DFT results

Within r²SCAN+rVV10, tetragonal AuKCl₃ (I4/m) is found to have a volume of 27.2 A^3/atom. monoclinic InTlCl₂ (P2₁/m) was studied in G₀W₀@r²SCAN, where its calculated direct–fundamental quasiparticle gap difference (G₀W₀, electron–hole interaction neglected) equals 0.13 eV.